Within DFT-r2SCAN, the (010) surface of TiCo3Al2 (Cmmm) (6.1 Å film) is found to have a magnetization M of 0.28 μB/atom.

An Ag substitutional on Ga (Ag_{Ga}) in wurtzite GaAs (1 in 18) was studied in DFT (LDA) (remark: doubtful: it includes the strain energy of another functional's geometry), where its ΔE_sub equals 1.89 eV.